First-principles data

At the r2SCAN meta-GGA level, Rh in dilute solid solution in Y₄Si₃ (I-43d) shows a heat of solution of Rh on Si's site of -0.47 eV, a heat of solution of Rh on Si's site at saturation of 1.11 eV and a change of volume by one atom of Rh on Si's site of -2.5 Å³.